DFT results

cubic perovskite strontium cobaltate, ε_biax = -2.4% in the (001) plane by SCAN => electronic density of states near the Fermi level (within about 0.2 eV) 0.611 states/eV per atom, spin polarization near the Fermi level -70.47 %, largest local spin magnetic moment μ_spin 2.135 μ_B [experimental value: unstrained SrCoO3 (cubic perovskite, Pm-3m): ordered moment 2.1 μB (polycrystal, for Co, electrochemical synthesis)]
W2MoGeSi5 [Cm], +3% biaxial strain in the (100) plane by r2SCAN+rVV10 => electronic density of states near the Fermi level (within about 0.2 eV) 0.093 states/eV per atom
La2AgZn [P4/mmm] by SCAN => electronic density of states near the Fermi level (within about 0.2 eV) 0.887 states/eV per atom, average v_F 3.293 10⁵ m/s
Pd4GeSi [P-6m2], at 6 GPa by PBE => electronic density of states near the Fermi level (within about 0.2 eV) 0.484 states/eV per atom
Ti2Sn [P63/mmc] by PW91 (remark: doubtful) => electronic density of states near the Fermi level (within about 0.2 eV) 0.605 states/eV per atom
LiAuB2C2 [P-3m1] by r²SCAN => electronic density of states near the Fermi level (within about 0.2 eV) 0.237 states/eV per atom
PbSnPF [Amm2], at 2 GPa by PW91 => electronic density of states near the Fermi level (within about 0.2 eV) 0.246 states/eV per atom, average v_F 5.615 10⁵ m/s
B2 HfRu [Pm-3m] by PBEsol => electronic density of states near the Fermi level (within about 0.2 eV) 0.228 states/eV per atom, average v_F 7.339 10⁵ m/s
Co2NiCu [Cm] by PBE => electronic density of states near the Fermi level (within about 0.2 eV) 1.083 states/eV per atom, average v_F 2.334 10⁵ m/s, spin polarization near the Fermi level -69.78 %, largest local spin magnetic moment μ_spin 1.581 μ_B
W4MoN5 [P-6m2], uniaxial ε_[0001] = +1%, ε_⊥ = 0 by SCAN => electronic density of states near the Fermi level (within about 0.2 eV) 0.515 states/eV per atom
La2TiFeO6 [P4/mmm] by PBEsol => electronic density of states near the Fermi level (within about 0.2 eV) 0.400 states/eV per atom, spin polarization near the Fermi level -59.64 %, largest local spin magnetic moment μ_spin 1.498 μ_B
Ta2VC3 [Immm], (100) in-plane biaxial strain of +2.4%, no out-of-plane cell relaxation by PBE => electronic density of states near the Fermi level (within about 0.2 eV) 0.454 states/eV per atom